Calculated properties

1. K₂MgTe₂(110) surface in Ibam: r2SCAN+rVV10 surface formation energy 0.3 J/m2
2. KAu₄Sn₂(110) surface in I4/mcm: r2SCAN r2SCAN E_ads(CH₄, molecular) -0.12 eV